Computed values

| Crystal | System | Functional | Remark | Result |
|---|---|---|---|---|
| In3 cluster on freestanding monolayer MoS2 with one in 16 top S atoms missing | lowest-energy geometry found, no chemical reaction with the support | DFT (PBEsol) | the same calculation in r2SCAN+rVV10 missed its lab check; each separated part has a vacancy of its own; a much lower form may have been missed; the flat form isn't level | energy released per atom when isolated adatoms aggregate into the cluster (positive if exothermic) -0.14 eV; detachment energy of one atom to an isolated adatom -0.18 eV |
| Mo ad-cluster of 5 atoms on Mo(110) | lowest-energy geometry found, no chemical reaction with the support | DFT (PBEsol) | the same calculation in r2SCAN+rVV10 missed its lab check | energy released per atom when isolated adatoms aggregate into the cluster (positive if exothermic) 0.45 eV; detachment energy of one atom to an isolated adatom 0.42 eV; energy per atom relative to the bulk metal 0.74 eV; per-atom atomisation energy of the adsorbed cluster into gas-phase atoms, leaving the clean slab 6.38 eV; binding energy relative to separate adsorbed clusters of 3 and 2 atoms (positive if bound) 0.85 eV |
| a 4-atom Mo cluster on monolayer 1T-PtSe2 | lowest form found, unreacted with the surface | HSE06+D3(BJ)//r2SCAN+rVV10 | the same calculation in r2SCAN+rVV10 missed its lab check; rests on an intact structure that is metastable against reacting with the surface; the program warned about an electronic state; the heaped form may be barely stable, or a saddle | energy released per atom when isolated adatoms aggregate into the cluster (positive if exothermic) 1.35 eV; per-atom atomisation energy of the adsorbed cluster into gas-phase atoms, leaving the clean slab 3.06 eV; binding energy relative to separate adsorbed clusters of 2 and 2 atoms (positive if bound) 2.49 eV |
| a 2-atom Al cluster on α-cristobalite SiO2(101) with 4.9 F per nm² | lowest form found, unreacted with the surface | DFT (PBEsol) | the same calculation in r2SCAN+rVV10 missed its lab check; rests on an intact structure that is metastable against reacting with the surface | energy released per atom when isolated adatoms aggregate into the cluster (positive if exothermic) 0.78 eV; detachment energy of one atom to an isolated adatom 1.56 eV; energy per atom relative to the bulk metal 2.87 eV; per-atom atomisation energy of the adsorbed cluster into gas-phase atoms, leaving the clean slab 0.94 eV |
| Rh_3/RuAl(110) (clean surface) | lowest-energy geometry found, no chemical reaction with the support | RPBE | the same calculation in r2SCAN+rVV10 missed its lab check | energy released per atom when isolated adatoms aggregate into the cluster (positive if exothermic) 0.28 eV; detachment energy of one atom to an isolated adatom 0.56 eV; energy per atom relative to the bulk metal 0.37 eV; per-atom atomisation energy of the adsorbed cluster into gas-phase atoms, leaving the clean slab 4.61 eV |
| adsorbed tantalum cluster of 2 atoms on single-layer WSe2 | lowest-energy geometry found, no chemical reaction with the support | HSE06+D3(BJ)//r2SCAN+rVV10 | the same calculation in r2SCAN+rVV10 missed its lab check; rests on an intact structure that is metastable against reacting with the surface; the flat form isn't level | energy released per atom when isolated adatoms aggregate into the cluster (positive if exothermic) 1.30 eV; detachment energy of one atom to an isolated adatom 2.60 eV; per-atom atomisation energy of the adsorbed cluster into gas-phase atoms, leaving the clean slab 3.28 eV |
| Rh_2/GaAs(110) (clean surface) | most stable structure found, including reactions with the surface | r2SCAN+rVV10 | this method missed its lab check; an atom lies within the surface; it reacts with the surface, and a lower structure may well be missing | energy released per atom when isolated adatoms aggregate into the cluster (positive if exothermic) 0.18 eV; energy per atom relative to the bulk metal 1.10 eV; per-atom atomisation energy of the adsorbed cluster into gas-phase atoms, leaving the clean slab 4.68 eV |
| Nb ad-cluster of 6 atoms on Cu(111) | lowest-energy geometry found, no chemical reaction with the support | RPBE | the same calculation in r2SCAN+rVV10 missed its lab check; a larger cell may hold a lower, longer shape | energy released per atom when isolated adatoms aggregate into the cluster (positive if exothermic) 2.01 eV; detachment energy of one atom to an isolated adatom 2.37 eV; energy per atom relative to the bulk metal 1.41 eV; per-atom atomisation energy of the adsorbed cluster into gas-phase atoms, leaving the clean slab 4.97 eV; binding energy relative to separate adsorbed clusters of 4 and 2 atoms (positive if bound) 1.84 eV; binding energy relative to separate adsorbed clusters of 3 and 3 atoms (positive if bound) 2.01 eV |
| 6-atom Mn cluster on single-layer hexagonal BN | lowest-energy geometry found, no chemical reaction with the support | r2SCAN+rVV10 | this method missed its lab check | energy released per atom when isolated adatoms aggregate into the cluster (positive if exothermic) 1.37 eV; detachment energy of one atom to an isolated adatom 2.20 eV; per-atom atomisation energy of the adsorbed cluster into gas-phase atoms, leaving the clean slab 1.54 eV; binding energy relative to separate adsorbed clusters of 4 and 2 atoms (positive if bound) 3.43 eV; binding energy relative to separate adsorbed clusters of 3 and 3 atoms (positive if bound) 4.09 eV |
| Rh_3/MgO(100) (clean surface) | lowest-energy geometry found, no chemical reaction with the support | rev-vdW-DF2 | the same calculation in r2SCAN+rVV10 missed its lab check | energy released per atom when isolated adatoms aggregate into the cluster (positive if exothermic) 1.44 eV; detachment energy of one atom to an isolated adatom 2.46 eV; energy per atom relative to the bulk metal 2.95 eV; per-atom atomisation energy of the adsorbed cluster into gas-phase atoms, leaving the clean slab 3.16 eV |
| 3-atom W cluster on TiN(111) terminated by a complete F layer at the positions of the next N layer | lowest-energy geometry found, no chemical reaction with the support | DFT (PBEsol) | the same calculation in r2SCAN+rVV10 missed its lab check; rests on an intact structure that is metastable against reacting with the surface; an idealized termination | energy released per atom when isolated adatoms aggregate into the cluster (positive if exothermic) 3.85 eV; detachment energy of one atom to an isolated adatom 6.08 eV; energy per atom relative to the bulk metal 5.22 eV; per-atom atomisation energy of the adsorbed cluster into gas-phase atoms, leaving the clean slab 3.93 eV |
| 3-atom Mo cluster on chlorinated monoclinic HfO2(-111), with 2.3 terminal Cl and 6.9 bridging Cl per nm² | most stable structure found, including reactions with the surface | r2SCAN+rVV10 | this method missed its lab check; it reacts with the surface, and a lower structure may well be missing | energy released per atom when isolated adatoms aggregate into the cluster (positive if exothermic) 1.26 eV; energy per atom relative to the bulk metal 3.16 eV; per-atom atomisation energy of the adsorbed cluster into gas-phase atoms, leaving the clean slab 2.83 eV |
| a 5-atom W cluster on θ-TaN(0001), with a full layer of NH in the places of the next N | lowest form found, unreacted with the surface | DFT (PBEsol) | the same calculation in r2SCAN+rVV10 missed its lab check; a larger cell may hold a lower, longer shape; rests on an intact structure that is metastable against reacting with the surface; an idealized termination | energy released per atom when isolated adatoms aggregate into the cluster (positive if exothermic) 1.08 eV; detachment energy of one atom to an isolated adatom 1.07 eV; energy per atom relative to the bulk metal 2.98 eV; per-atom atomisation energy of the adsorbed cluster into gas-phase atoms, leaving the clean slab 6.16 eV; binding energy relative to separate adsorbed clusters of 3 and 2 atoms (positive if bound) 2.31 eV |
| adsorbed rhodium cluster of 3 atoms on single-layer MoTe2 | lowest-energy geometry found, no chemical reaction with the support | DFT (PBEsol) | the same calculation in r2SCAN+rVV10 missed its lab check; rests on an intact structure that is metastable against reacting with the surface | energy released per atom when isolated adatoms aggregate into the cluster (positive if exothermic) 0.39 eV; energy per atom relative to the bulk metal 2.35 eV; per-atom atomisation energy of the adsorbed cluster into gas-phase atoms, leaving the clean slab 4.32 eV |
| a 5-atom Ta cluster on bare tetragonal W2N(001), of the β-Mo2N type | lowest form found, unreacted with the surface | DFT (PBEsol) | the same calculation in r2SCAN+rVV10 missed its lab check; rests on an intact structure that is metastable against reacting with the surface; the surface is metastable, as it has a lower form | energy released per atom when isolated adatoms aggregate into the cluster (positive if exothermic) 0.78 eV; detachment energy of one atom to an isolated adatom 0.95 eV; energy per atom relative to the bulk metal 0.82 eV; per-atom atomisation energy of the adsorbed cluster into gas-phase atoms, leaving the clean slab 8.11 eV; binding energy relative to separate adsorbed clusters of 3 and 2 atoms (positive if bound) 1.95 eV |
| 4-atom Cu cluster on the hydroxylated α-Al2O3(0001) surface (bridging OH density 15.3 nm⁻²) | lowest-energy geometry found, no chemical reaction with the support | r2SCAN+rVV10 | this method missed its lab check | energy released per atom when isolated adatoms aggregate into the cluster (positive if exothermic) 1.15 eV; detachment energy of one atom to an isolated adatom 1.91 eV; energy per atom relative to the bulk metal 1.88 eV; per-atom atomisation energy of the adsorbed cluster into gas-phase atoms, leaving the clean slab 2.25 eV; binding energy relative to separate adsorbed clusters of 2 and 2 atoms (positive if bound) 1.23 eV |